## CuFeBr2I2 (P1, triclinic), (001) in-plane biaxial strain of +2%, no out-of-plane cell relaxation
HSE03 results
calculated E_gap: 1.81 eV

## RuCo2Ni (Cm, monoclinic)
rSCAN results
calculated E_gap: 0.00 eV

## MgGaSiN3 (Cc, monoclinic), (001) in-plane biaxial strain of +2%, no out-of-plane cell relaxation
mTASK results
calculated E_gap: 4.80 eV

## dicobalt carbide (Pnnm, orthorhombic), uniaxially strained by -0.8% along [001]
MVS results
calculated E_gap: 0.00 eV

## GeAs4S7 (P-3m1, trigonal)
HSEsol results
calculated E_gap: 0.86 eV

## ordered GaTe0.25Se0.75 (Cm, monoclinic), uniaxially strained by +2.4% along [010]
HSE06+D3(BJ) results
calculated E_gap: 1.35 eV

## ordered In1.5Al1.5As2Bi (Cm, monoclinic), in the unit cell of In3Al3As4Sb2
r2SCAN-L results
calculated E_gap: 0.00 eV

## Cr2Ru3Rh3Hg4 (Pmmm, orthorhombic)
SCAN+rVV10 results
calculated E_gap: 0.00 eV

## SrAg2GeS4 (Pmn2_1, orthorhombic), +3% isotropic strain within the (100) plane
hybrid DFT (HSE06) results
calculated E_gap: 2.54 eV
experiment: unstrained SrAg2GeS4 (tetragonal): band gap 1.73 eV

## gallium antimonate (C2/m, monoclinic)
HSE12 results
calculated E_gap: 3.75 eV

## Ga2SbPAs2 (Imm2), on the lattice of Ga2AlPAs2
rSCAN results
calculated E_gap: 0.00 eV

## LiAlSiGeO6 (P2, monoclinic), -0.5% isotropic strain within the (010) plane
hybrid DFT (HSE06) results
calculated E_gap: 6.30 eV

## K2BaMnV2O8 (P-3m1, trigonal), (11-20) in-plane biaxial strain of +2%, no out-of-plane cell relaxation
mBJ results
calculated E_gap: 2.56 eV

## CrPd6In (P4/mmm, tetragonal)
PBEsol+DMFT results
calculated E_gap: 0.00 eV

## SrTaBr7 (P2_1/m, monoclinic)
hybrid DFT (HSE06) results
remark: doubtful: the cells may differ in a second way, such as a distortion that only some of them made, so their differences needn't come from the stated change
calculated E_gap: 2.26 eV

## ordered ZnGe0.5Si0.5N2 (I-42m, tetragonal)
DFT (r2SCAN) results
calculated E_gap: 2.21 eV

## C5H10N10O2 (P-1, triclinic), under 1 GPa
DD-RSH-CAM results
calculated E_gap: 7.02 eV

## SrCu2Se4 (I4_1/a, tetragonal), (001) in-plane biaxial strain of +3.6%, no out-of-plane cell relaxation
optPBE-vdW results
calculated E_gap: 0.00 eV

## Ti2Fe2RhPdAl2 (P-4m2, tetragonal)
v2-sregTM results
calculated E_gap: 0.00 eV

## Cd7Se3Te4 (R3m, rhombohedral)
hybrid DFT (HSE06) results
calculated E_gap: 1.03 eV

## AgPbSeF (P4/nmm), +2% biaxial strain in the (001) plane
DFT (LDA) results
calculated E_gap: 1.04 eV

## C18H19I2FeN6O3S2 (Cc, monoclinic)
hybrid DFT (HSE06) results
calculated E_gap: 1.87 eV

## C6H3Cl2NO2 (P2_1/m, monoclinic), under 4 GPa
DSH results
calculated E_gap: 4.06 eV

## BaMg5Hg2 (Immm, orthorhombic)
OFR2 results
calculated E_gap: 0.00 eV